First-principles data

## CsRbO (11$\bar{2}$0) (R3m), film 6.2 angstroms in thickness
GGA-PBEsol results
theoretical direct band gap: 0.718 eV

## Hf2Fe7 (C2/m), neutral O interstitial, 36-atom cell, Hf-rich
optPBE-vdW results
remark: doubtful: it includes the strain energy of another functional's geometry
formation energy E$_{f}$: -3.14 eV

## HfTiI$_{6}$ (P$\bar{3}$1m), neutral I vacancy, 24 atoms per supercell
r²SCAN results
remark: doubtful: the cells may differ in a second way, such as a distortion that only some of them made, so their differences needn't come from the stated change
electronic density of states near the Fermi level (within about 0.4 eV): 0.223 states/eV per atom
electron spin polarization in an energy window around E$_{F}$: 35.85 %
net spin magnetization integrated over the cell: 4.92 μ_B
maximum atom-resolved spin moment: 1.509 μ_B

## Cd4ZnS5, (010) film, about 10 Å thick ({110} on the underlying cubic axes), with O for the outermost S
HSE results
electron affinity χ: 3.98 eV

## Zr$_{8}$Au (100) (I4/mmm), film 14.3 angstroms in thickness
GGA-PBEsol results
surface energy: 1.91 J m-2

## Ta2NbW5 (I4/mmm)
GGA-PBEsol results
single-crystal elastic constant C33: 453.8 GPa
single-crystal elastic constant C44: 107.6 GPa
Poisson's ratio (Voigt–Reuss–Hill average): 0.314
longitudinal acoustic velocity (polycrystalline average): 4.977 km s⁻¹
polycrystalline transverse sound velocity: 2.594 km s⁻¹
Debye temperature (elastic): 341.0 K

## WMoC (100) (Pca2$_{1}$), film 6.0 angstroms in thickness
r²SCAN results
surface energy: 3.17 J m-2

## A15 Cr$_{3}$Ir
r²SCAN results
electronic density of states near the Fermi level (within about 0.4 eV): 1.304 states/eV per atom

## V$_{3}$SiC (001) (Pnma), film 22.2 angstroms in thickness
vdW-DF3-opt2 results
electronic density of states near the Fermi level (within about 0.2 eV): 0.724 states/eV per atom

## CaRhCoP$_{2}$ (100) (I$\bar{4}$m2), film 3.9 angstroms in thickness
optPBE-vdW results
electronic density of states near the Fermi level (within about 0.2 eV): 0.723 states/eV per atom
maximum atom-resolved spin moment: 0.000 μ_B

## Sn2Te3 (R-3m), Br substituting for Te (3-fold site), 1 in 21
rVV10 results
substitutional energy: -1.11 eV

## CuHg$_{2}$AlTe$_{4}$ (Pmn2$_{1}$), Sn dopant on an Al site, substituted fraction x = 1/4
WC results
remark: doubtful: it includes the strain energy of another functional's geometry
substitutional energy: 1.18 eV